third transition state in the aqueous cleavage of the Si-P bond of Si(OH)3-PH2 (a cluster model of phosphorus-doped silicon) by F⁻, 3 further explicit waters, etchant at 1 mol/L, associative path; at this point: H transfer by ωB97M-V/SMD//B3LYP-D4 => IAO charge on the central Si atom 1.96 e, IAO charge on the leaving P -0.48 e
third transition state in the aqueous cleavage of the Si-H bond of Si(SiH3)2(OH)-H (a cluster model of silicon) by water (helped by NH3), 3 further explicit waters, etchant at 1 mol/L, associative path; at this point: H transfer by ωB97M-V/SMD//B3LYP-D4 => IAO charge on the central Si atom 1.05 e, IAO charge on the leaving H -0.41 e
the second intermediate in the aqueous cleavage of the Si-Ge bond of SiH(GeH3)2-GeH3 (a cluster model of SiGe) by OH⁻ with N(CH3)4⁺, 3 further explicit waters, etchant at 1 mol/L, its parts already together, associative path; at this point: with the bond broken and a new group on the center by ωB97M-V/SMD//B3LYP-D4 => IAO charge on the central Si atom 0.75 e, IAO charge on the leaving Ge -0.36 e, Wiberg bond order (WBO) of the new silicon–oxygen bond 0.75